Computed values

crystal, symmetry, method, result, observed
CsBr₂F, P4/mmm, r2SCAN+rVV10 with independent particles and HSE06's gap, electronic contribution to the relative permittivity at the independent-particle level 3.44; spread in the absorption edge across light polarizations 1.07 eV; theoretical maximum solar cell efficiency for a film 500 nm thick 0.2 %, -
hydrogen iodide, Cmc2₁, r2SCAN+D4, E_f 0.00 eV per atom, -
LuAlCO, P3m1, Boltzmann equation in r2SCAN, orientationally averaged κ_lat at 300 K from r2SCAN 20.1 W m-1 K-1, -
ScOCl, Pmmn, r2SCAN+D4, smallest principal effective mass of holes 1.44 m_e; highest hole effective mass in any crystal direction 8.40 m_e; vertical energy spacing from the valence band edge to the next band below 0.12 eV; ratio of maximum to minimum in-plane electron effective mass 3.8; electron mass m_n* along the lightest direction parallel to the layers 0.86 m_e, -
LiNi3O4, Pm-3m, "a learned potential, at 300 K with vibrations, on a structure that the potential relaxed and DFT didn't", volume at 300 K from a machine-learned potential including vibrational effects 8.53 A^3/atom, -
LuNiGa₂, Cmcm, r²SCAN, E_f -0.68 eV per atom, -
CaPdGeSi₂, I4mm, r2SCAN with the coupling to phonons, electronic specific heat coefficient γ calculated with r2SCAN 6.16 mJ/(mol K²), -
SbSeBr, Pnma, "r2SCAN+D4, averaged at 300 K", average hole effective mass 0.96 m_e, -
TbTl₇, Fm3̄m, r²SCAN, mean atomic volume 28.1 A^3/atom, -
Pt₄Zn₃Ge₅, P4̄3m, r²SCAN, E_f -0.38 eV per atom, -
stannous fluoride, C2/c, rev-vdW-DF2, E_f -2.36 eV per atom, "SnF2 (monoclinic, C2/c): formation enthalpy = -649 kJ/mol"
BaCuGe, P6̄m2, r²SCAN, mass per unit volume 5.83 g/cc; formation energy with respect to competing phases 67 meV per atom; cohesive energy E_c 3.68 eV per atom; total density of states (TDOS) at E_F 0.70 per eV per atom, -
Ca3Ag2ZnPb3, P-6m2, PBEsol, magnetic moment per atom 0.00 μB/atom, -
stannous sulfate, Pnma, HSE06, calculated direct band gap 5.42 eV, -
NaCaI3, R3c, G0W0 with spin-orbit coupling, calculated bandgap energy 6.04 eV, -
Hf₃AsSe₃, P6₃/m, PBEsol, magnetic moment per atom 0.00 μB/atom, -